First-principles data

formula; symmetry; system; method; remark; result
ferroelectric o-phase (Pca21) Hf0.5Zr0.5O2 (001) layer between two grounded N-terminated TiN (111) contacts; -; 8 cation planes thick, ordered alloy, rock-salt TiN strained to fit the film, abrupt single-domain model, polarization counted from cubic fluorite, with 1/2 O added and 1/2 H added for each outermost cation at its top interface, polarized toward the top interface, at the interface that the polarization points toward; r²SCAN+rVV10; "not checked against measurements; an electrode reconstructed"; "Hf(film)–Ti(electrode) contacts per unit interface area 5.0 per nm²; minimum d(Hf–Ti) across the interface (film Hf, electrode Ti) 3.19 angstrom; mean separation of film Hf and electrode Ti atoms in contact across the interface 3.49 angstrom; Zr(film)–Ti(electrode) contacts per unit interface area 5.0 per nm²; minimum d(Zr–Ti) across the interface (film Zr, electrode Ti) 3.22 angstrom; mean separation of film Zr and electrode Ti atoms in contact across the interface 3.55 angstrom"
TiN; Fm-3m; (243) surface, unreconstructed, vicinal to N-ended (111), second lowest-energy edge termination in PBEsol at midway chemical potentials, whose least coordinated atom is N with 2 neighbours, stoichiometric; LDA on rescaled PBEsol geometries; "not checked against measurements; may include a rearrangement that the flat terrace's cell can't make"; surface energy per unit area (chemical potentials midway between the pure elements' limits) 4.41 J/m2